Task: estimate the RPBE//rev-vdW-DF2 result for the reaction Ru(MeCp)2* → Ru(MeCp)* + (MeCp)* on Ru(0001) precovered with 1.3 (MeCp) per nm² (lateral cell area: 1.59 nm²) (remark: the clean surface was searched harder than the layer; DFT didn't follow the whole path; the clean surface's value is doubtful).
Answer: transition-state energy relative to that on the clean surface, both referenced to the gas phase 0.66 eV

Q: What does rev-vdW-DF2 give for *CH3CH2OH → *CH3CHOH + *H on (CH3)3CN*-precovered Mo(110), 2.9 (CH3)3CN* nm⁻² (lateral cell area: 1.75 nm²) (remark: this method missed its lab check on clean surfaces' barriers; the clean surface's cell may differ in width)?
A: The transition-state energy relative to that on the clean surface, both referenced to the gas phase is 0.38 eV.

Q: What does optB88-vdW//rev-vdW-DF2 give for the reaction H2O* → OH* + H* on Rh(111) precovered with 1.3 hfac per nm² (1.57 nm² cell, hfac: hexafluoroacetylacetonate) (remark: the same calculation in rev-vdW-DF2 missed its lab check on clean surfaces' barriers; the clean surface's cell may differ in width)?
A: The transition-state energy relative to that on the clean surface, both referenced to the gas phase is -0.19 eV.

Task: estimate the RPBE//rev-vdW-DF2 result for the reaction Ir(EtCp)(cod)* → Ir(cyclo[CCH2CH2CHCHCH2CH2CH])(EtCp)* + H* on Ir(111) precovered with 3.7 CO per nm² (1.61 nm² cell, cod: 1,5-cyclooctadiene) (remark: it binds differently on the clean surface).
Answer: transition-state energy relative to that on the clean surface, both referenced to the gas phase 0.28 eV